gas-phase Ti(C2H5)F3···Zn(C2H5)2 adduct formed prior to ligand exchange to Ti(C2H5)2F2 and Zn(C2H5)F, singlet state
functional: ωB97X-D3(BJ)
separation of the zinc and fluorine atoms between which the reaction forms a bond: 2.77 Å
Mayer bond index of the Zn-F bond that the reaction creates: 0.04